Simulation summary

| crystal | space group | case | method | remark | result |
|---|---|---|---|---|---|
| intermediate, In-As cleavage in In(OH)₂(H₂O)-AsH₂ by H2O (aq), cluster model of InAs | - | 4 further explicit waters, in pure water, hydrolysis; at this point: with the bond whole and no new group other than water on the metal | ωB97M-V/SMD//B3LYP-D4 | - | Wiberg bond order between the central In and the leaving As 0.47; intrinsic atomic orbital (IAO) charge on the In center 1.47 e; IAO charge on the leaving As 0.29 e |
| clean CoSi₂(111) (Si-Co-Si trilayer at the surface) after uptake of 0.9 Cl/nm² | - | 1.10 nm² supercell | r²SCAN+rVV10 | - | initial mean Bader charge of surface Si later bonded to 1 added Cl 0.41 e; final-state mean Bader charge of surface silicon bonded to 1 added Cl 0.90 e; mean interatomic distance, prior to modification, along the Si–Co back bonds that stay intact, for surface Si binding 1 added Cl 2.264 Å; mean interatomic distance along intact Si–Co back bonds in the modified surface, for surface Si binding 1 added Cl 2.259 Å |
| N2H4 adsorbed on Ru(10-15) precovered with 1.8 (Cp) per nm² | - | 1.69 nm² cell | r²SCAN+rVV10//rev-vdW-DF2 | the same calculation in rev-vdW-DF2 missed its lab check on clean surfaces | Ead (negative = bound) -1.92 eV |
| quartz (silica) | P3₂21 | silicon-site carbon complexed with silicon-site germanium, spin state with total moment 0 μB for defect charge 0 and 1 μB for defect charge -1 | hybrid DFT (HSE06) | one charge is never the lowest (negative U); one vibration describes it poorly; such values missed their lab check | Huang–Rhys factor for lattice relaxation after the charge-state change -1 → 0, evaluated in charge state 0 88; ħω_eff, charge state q = 0, along the 0/-1 configuration coordinate 27 meV; ħω_eff, charge state q = -1, along the 0/-1 configuration coordinate 31 meV; full width at half maximum of the emission band at 0 K for hole capture at charge -1 0.69 eV |
| monoclinic IGZO | P2/m | oxygen vacancy defect, Ga and Zn ordered in rows, charge +1, spin 1/2, on the O site with 3 In and 1 Zn at a mean 2.12 Å, about Cs symmetry, nucleus: Zn with 4 O at 1.92 to 2.15 Å, 3.78 Å from the atom with the most spin | hybrid DFT (HSE06) | this charge is never the stable one; the isotropic part lacks core polarization | ⁶⁷Zn HFC tensor eigenvalue of least magnitude 10.3 MHz; zinc-67 hyperfine interaction along the principal axis of intermediate coupling strength 10.6 MHz; ⁶⁷Zn principal hyperfine coupling constant (largest in magnitude) 17.0 MHz |
| the aqueous cleavage of the Si-Ge bond of SiH2(OH)-Ge(SiH3)3 (a cluster model of SiGe) by HF2⁻ | - | 3 further explicit waters, etchant at 1 mol/L, associative path | ωB97M-V/C-PCM//B3LYP-D4 | this method missed its lab check; rough, as its top isn't a saddle; ωB97M-V's barriers for Ge and SiGe are far above those from measured etch rates | effective activation Gibbs energy at 25 °C (maximum rise above the lowest preceding minimum, reactants included) 40.1 kJ mol⁻¹; log10 k (Eyring, per bond, k in s⁻¹, 25 °C, 1 M etchant) 5.8 |
| bilayer of ZrSSe (Se-Zr-S from the bottom) on GaSe sliding from AbbA BcA to AbbA CaB stacking | - | site letters run upward, cations lowercase and anions uppercase, layers constrained to equal in-plane lattice constants | rev-vdW-DF2 | not checked against measurements; sensitive to the choice of valence shells | interlayer binding energy (in AbbA BcA stacking) 17.85 meV/Å²; interlayer sliding barrier from the AbbA BcA stacking 21.58 meV per unit cell; sliding barrier per area (out of AbbA BcA stacking) 1.774 meV/Å²; sliding barrier out of AbbA CaB stacking 7.68 meV per unit cell; peak interlayer shear stress (out of AbbA BcA stacking) 361 MPa |
| β-Si3N4(0001) with 6.0 F and 6.0 NH per nm² | - | Cl atom (bonded to Ta; Cl-Ta 2.24 Å) of intact adsorbed TaCl5, coverage 0.67 per nm² | r²SCAN ΔSCF on r²SCAN+rVV10 geometries | not checked against measurements | ΔBE Cl 2p3/2 vs. gaseous TaCl₅ reference averaged over 5 Cl atoms bonded to Ta -0.41 eV; initial-state term of the Cl 2p3/2 core-level binding-energy shift relative to Cl with an Ta neighbour in gaseous TaCl₅, averaged over 5 such atoms 0.38 eV; final-state relaxation contribution to the Cl 2p3/2 core-level binding-energy shift vs. gaseous TaCl₅ (Cl bonded to Ta, mean over 5 such atoms) -0.79 eV |
| H_i defect in amorphous In-Sn-Zn oxide, cation ratio In:Sn:Zn = 1:1:1 | - | sample #1 (150 atoms), Fermi level at the CBM, relative to ½H₂ | hybrid DFT (HSE06) | a learned potential made the glass; the activation energy is too high, to judge by measurements on In-Ga-Zn oxides | ΔEf(min) + ΔEm(long-range) for charge state +1 -0.04 eV |
| SiH₃SiHSiH₃_ad on the Si termination of tetragonal MoSi₂(112) already bearing I adatoms at an areal density of 5.6 nm⁻² | - | supercell area of 1.24 nm² | optB88-vdW//rev-vdW-DF2 | the same calculation in rev-vdW-DF2 missed its lab check on clean surfaces; the surface itself rearranges; the layer rearranges into a higher form than its reference, and a lower one may exist; the search may have missed a lower arrangement of the layer | ΔE_form (ref. SiH₄(g) and H₂(g)) -0.10 eV; E_ads − E_ads(clean surface), positive if weaker 1.02 eV |
| O_i near the HfO₂/SiO₂/Si₀.₇₅Ge₀.₂₅(001) interface (Si₀.₇₅Ge₀.₂₅ strained to Si) | - | interface 1 (upper Si₀.₇₅Ge₀.₂₅(001) against SiO₂) + 0.9 Å into a-SiO₂, 2 Si bonds at charge 0, 2 Si bonds at charge -2 | TASK | one site in one model; its rebonding leaves an atom further out short of a bond; the defect moves or rebonds away from this site; not converged with the cell's size; its depth differs with its charge; the same calculation in HSE06 missed its lab check | spacing of the (q/q−1) and (q+1/q) charge transition levels, U_eff = ε(q/q−1) − ε(q+1/q), at q = -1 -2.35 eV |
| alpha-quartz GeO2 | P3121 | Pt migration by the interstitial mechanism, path: the lowest for long-range travel along one line, charge 0 | DFT (r2SCAN) | a rival form or path lies close; energies and stresses disagree on it; not checked against measurements | activation volume for migration (positive when the barrier increases with pressure) 5.6 Å³ |
| pristine RuAl(110) | - | ordered monolayer of the alkyne C6H10 (R-C≡CH → RCC* + ½ H2, R = butyl), 2-molecule cell, 5.32 molecules/nm² | BEEF-vdW on rev-vdW-DF2 geometries | not checked against measurements; r2SCAN+rVV10's magnetism here may be an artefact | reaction energy per molecule relative to the uncoated surface and gas-phase molecules (negative = favorable) -1.85 eV; Φ_bare 4.91 eV |
| substitutional defect Co_Zr in an unsupported 1T-ZrSe₂ sheet one monolayer thick | - | - | hybrid DFT (HSE06) | depends on the cell's size; a hybrid suits the metal reservoir poorly; not checked against measurements | formation energy when neutral (from hcp Co and hcp Zr) 4.72 eV |
| reaction CHC* → CH* + C* on Sc/Si-terminated ScSi(010) (axes c < a < b) | - | - | harmonic transition-state theory on RPBE//rev-vdW-DF2 | - | log10 of the forward rate coefficient in s⁻¹ at 200 °C -5.4; log10 of the forward rate coefficient in s⁻¹ at 300 °C -2.2; log10 of the forward rate coefficient in s⁻¹ at 400 °C 0.1; log10 of the reverse rate constant in s⁻¹ at 300 °C, per site at unit coverages 4.9 |
| wurtzite aluminum nitride | - | aluminum-site boron complexed with aluminum-site magnesium, charge -1, C1 symmetry, atom: the defect's B, with 4 N as neighbours | HSE06 at r²SCAN's lattice | - | highest single-atom vibrational wavenumber with all other atoms frozen 718 1/cm |